Simulation summary

| formula | symmetry | method | remark | formation energy referenced to the C2/m phases of Ca3Tl4Al2 and Mg3Tl4Al2 [meV/atom] |
|---|---|---|---|---|
| Ca2MgTl4Al2 | C2/m | MACE-MPA-0 (machine-learned potential) | doubtful: the cell and its end members may not have kept one structure | -7.475 |